## monoclinic YNiO3 perovskite
r2SCAN+U results
highest magnetic moment on any atom: 1.48 μ_B
μ_0M_s: 0.22 T
energy by which FM order is favored over the best competing order: 29 meV per magnetic atom
expt.: ordered moment 1.4 μB (monoclinic perovskite, for Ni, Ni2+ site of charge-disproportionated structure)